First-principles data

crystal & symmetry & functional & result \\
\hline
Ca$_4$Bi$_9$CdSbO$_{30}$ & P3 & HSE06 & calculated band gap with spin-orbit coupling 2.42 eV \\
Ba$_{24}$IrSb$_7$(BO$_3$)$_8$ & P-3m1 & HSEsol & calculated band gap with spin-orbit coupling 1.63 eV; density 5.31 g/cm³; energy above competing phases 21 meV/atom \\